Formula & Symmetry & System & Theory & Remark & Result \\
\hline
amorphous HfO$_2$ film surface with an areal OH density of 6.7/nm² & - & reaction C2F3O2* + H* → CF3COOH at a full inhibitor layer of CF3COOH (bound by CF3COOH + OH* → C2O2F3* + H2O; 4.2 per nm²), 1.19 nm² surface unit cell & transition-state theory on HSE06-D3(BJ)//r²SCAN+rVV10 & r2SCAN+rVV10 missed its lab check on layers' densities and losses; an upper limit; one patch of a glass that a learned potential made; the loss may only thin the layer & log10 of the net rate per site in s⁻¹, ignoring competing reactions (150 °C) -6.3; log10 of the net rate per site in s⁻¹, ignoring competing reactions (250 °C) -2.6; log10 of the net rate per site in s⁻¹, ignoring competing reactions (350 °C) -0.2; log10 of the net rate per site in s⁻¹, ignoring competing reactions (450 °C) 1.6 \\
gas-phase dissociative ionization e⁻ + GeCl2(NEt2) → GeCl(NEt2) + Cl⁺ + 2 e⁻ & - & - & PBE0-D3(BJ)//ωB97X-D3(BJ) & not checked against measurements & thermochemical threshold energy at 0 K 15.09 eV \\
amorphous Al$_2$O$_3$ film surface with an areal OH density of 7.2/nm² & - & reaction O-H* + APTES → O-Si(OEt)2(C3H8N)* + EtOH (APTES = (3-aminopropyl)triethoxysilane), in-plane cell area 1.11 nm², pressure of the gas 10 Pa & transition-state theory on HSE06-D3(BJ)//r²SCAN+rVV10 & r2SCAN+rVV10 missed its lab check on sticking probabilities; crowded by its periodic images; one patch of a glass that a learned potential made; the slab has a lower form & Arrhenius activation energy of the reaction from the adsorbed state (250 °C) 1.18 eV; log10 of the rate constant of the reaction from the adsorbed state in s⁻¹ (250 °C) 0.6; log10 of the reverse rate constant in s⁻¹ (250 °C) -4.1; log10 of the reaction probability per collision (250 °C) -0.1 \\
ordered Ga$_{0.125}$Al$_{0.875}$N & #8 & Cr-on-Al substitution, ordered alloy, 4b site with 4 N nearest neighbors at an average distance of 1.89 Å, chemical potentials set to those of the pure elements & r²SCAN with HSE06 band edges & not checked against measurements & formation energy with Fermi level in mid gap 3.07 eV; most stable charge with Fermi level in mid gap 1 e \\
amorphous InGaZnO4 (cooled at 270 K/ps) & - & Zn atom (neighbours O at 1.97, 1.98, 2.07 and 2.10 Å; nearest metal Ga at 2.83 Å; 4.38 Å from the defect) at an O vacancy (charge +1; the missing O was bonded to 1 In, 1 Ga and 2 Zn; nearest metals Ga at 1.6 Å, Zn at 2.1 Å, In at 2.3 Å, Zn at 2.7 Å and Ga at 3.4 Å) & LAK on r²SCAN geometries & not checked against measurements; a learned potential made the glass; the structure isn't a minimum in HSE06; the isotropic part lacks core polarization; this form is never the stable one in HSE06 & isotropic ⁶⁷Zn hyperfine coupling 9.1 MHz; principal ⁶⁷Zn hyperfine value (smallest in size) 8.8 MHz; principal ⁶⁷Zn hyperfine value (middle in size) 9.2 MHz; principal ⁶⁷Zn hyperfine value (largest in size) 9.4 MHz \\
a-Si$_3$N$_4$ with 4.3 NH$_2$/nm² and 4.3 NH/nm² & - & reaction [C5H7O2]* + Hf(MeCp)2Me2 → Me* + [C5H7O2]Hf(MeCp)2Me (Hf(MeCp)2Me2 = dimethylbis(methylcyclopentadienyl)hafnium) at a full inhibitor layer of acetylacetone (enol) (bound by Hacac + NH2* → C5H7O2* + NH3; 3.4 per nm²), 1.16 nm² surface unit cell & HSE06-D3(BJ)//r²SCAN+rVV10 & not checked against measurements; from a constrained structure, not a true saddle; its edge-sharing tetrahedra may be unusually reactive; one patch of a glass that a learned potential made; the slab has a lower form & transition-state energy (relative to the separated reactants) 3.62 eV; activation barrier (from the adsorbed state) 4.42 eV \\
polar orthorhombic Hf$_{0.5}$Zr$_{0.5}$O$_2$ (space group Pca2_1) with 6.25% of the cations replaced by La and 6.25% by Ta & - & ε$_{biax}$ = 0%, (001) film, one Hf$_{14}$Zr$_{14}$La$_2$Ta$_2$O$_{64}$ SQS, monodomain, axes: 1 long, 3 along P (P = 0 in fluorite) & DFT-LDA & not checked against measurements & elastic constant C44 86 GPa; elastic constant C55 87 GPa; elastic constant C66 126 GPa \\
neutral Na atom interacting with a neutral Cd atom in vacuum & - & state: lowest found, energy reference: free atoms & scalar-relativistic Hartree-Fock & not checked against measurements & interaction energy (1.8 Å apart) 5.228 eV; interaction energy (2 Å apart) 3.031 eV; interaction energy (2.2 Å apart) 1.788 eV; interaction energy (2.4 Å apart) 1.053 eV; interaction energy (2.6 Å apart) 0.614 eV; interaction energy (2.8 Å apart) 0.356 eV \\
aqueous [Co(C2H3N3)(H2O)5]²⁺ & - & octahedral, quartet, ligand bound by 1 ring N, protonated at ring N; ligand, in any protonation state: 1,2,3-triazole & B3LYP-D4/C-PCM with no outer waters & - & bond length from Co to the ligand's ring N 2.106 Å; shortest bond length from Co to water 2.121 Å; longest bond length from Co to water 2.147 Å \\
gas-phase silyl group transfer between Rh(CH$_2$CHCH$_2$)$_3$ and SiH$_2$Cl$_2$ producing Rh(CH$_2$CHCH$_2$)$_2$(SiHCl$_2$) and CH$_3$CHCH$_2$ & - & - & ωB97X-D3(BJ) & - & Rh-C distance (reacting bond in the first reactant) 2.13 Å; Rh-C Mayer bond order (reacting bond in the first reactant) 1.77; Hirshfeld charge on the Rh in the first reactant 0.39 e; H-Si distance (reacting bond in the second reactant) 1.47 Å; H-Si Mayer bond order (reacting bond in the second reactant) 0.94 \\
interstitial O in amorphous In-Zn-O with an In/Zn atomic ratio of 1/3 & - & at a site where it rests at charge 0 as a peroxide ion, with O bonded to Zn at 1.99 Å, In at 2.20 Å, In at 2.52 Å, and O bonded to Zn at 1.95 Å, In at 2.14 Å, Fermi level at the conduction band minimum, against ½O2 & HSE06 (relaxed in HSE06) & a learned potential made the glass; not checked against measurements, and a related check on crystals missed; one site in one model & formation energy (charge 0) 0.85 eV; formation energy (charge -1) 0.68 eV; formation energy (charge -2) 0.01 eV \\
a-InGaZnO (In:Ga:Zn = 5:1:6) & - & O atom (neighbours Ga at 1.89 Å (which has 5 O), Zn at 1.94 Å (4 O), Zn at 2.07 Å (5 O), In at 2.21 Å (5 O); 3.53 Å from the defect) at interstitial H (charge -1; as H on metal; nearest metals In at 1.9 Å, In at 1.9 Å, In at 2.8 Å, Zn at 3.0 Å and Zn at 3.2 Å) & HSE06 on r²SCAN geometries & such values missed their lab check; a learned potential made the glass; usually not the lowest form at this charge & quadrupole coupling C_Q of ¹⁷O 1.37 MHz; field-gradient asymmetry η 0.74 \\
a-InGaZnO (In:Ga:Zn = 1:2:1) & - & O atom (bonded to 2 Ga and 2 Zn; to 2 Ga and 1 Zn without the defect; 3.56 Å from the defect) at an O vacancy holding two H (charge +2; as one H on metal and a hydroxyl; the missing O was bonded to 1 In, 2 Ga and 1 Zn; nearest metals Ga at 1.7 Å, Ga at 2.2 Å, In at 2.4 Å, Zn at 2.5 Å and Zn at 3.6 Å) & HSE06 on r²SCAN geometries & such values missed their lab check; a learned potential made the glass & quadrupole coupling C_Q of ¹⁷O 4.20 MHz \\
a-InGaZnO (In:Ga:Zn = 1:3:6) & - & O atom (bonded to 2 Ga and 2 Zn; 3.34 Å from the defect) at an O vacancy holding one H (charge -1; as H on metal; the missing O was bonded to 1 Ga and 2 Zn; nearest metals Ga at 1.5 Å, Zn at 1.7 Å, Zn at 1.8 Å, Zn at 2.7 Å and Ga at 3.3 Å) & r2SCAN meta-GGA & not checked against measurements; a learned potential made the glass; metals trap two of the electrons, and in HSE06 such forms are almost never as stable as charge +1; without the cell's charged background, about 0.2 eV higher per unit of positive charge; with the core hole its sign may differ & initial-state O 1s binding-energy shift (relative to its element's mean in the defect-free film) 0.22 eV; initial-state O 1s binding-energy shift (relative to the same atom without the defect) 0.05 eV \\
the gas-phase reaction CH3CH(CH3)NCH2 → CH3CHNCH2 + CH3 & - & - & a collision-limit estimate on ωB97M-V//PBE0-D3(BJ) with Lindemann falloff & not checked against measurements & log10 of an upper bound on the rate constant in s⁻¹ (300 °C, in 100 Pa of N2) -9.4 \\
clean GaAs(001) with the β2(2×4) reconstruction & - & reaction CBr4(g) → CBr3* + Br* (dissociative adsorption; CBr3 goes to the As atom and Br to the Ga atom) at a threefold atom at the trench's edge and the dimer atom that it bears (bare Ga and bare As), surface cell area 2.55 nm² & r²SCAN+rVV10 & - & zero-point correction to the adsorption energy before reaction 0.00 eV; zero-point correction to the reaction energy (from the separated reactants to the product) 0.02 eV \\